Calculated properties

## monoclinic ZrTiBr₈ (zirconium titanium bromide) in P2
r²SCAN+D3(BJ)-ATM results
remark: doubtful
mean electron mass: 4.29 m_e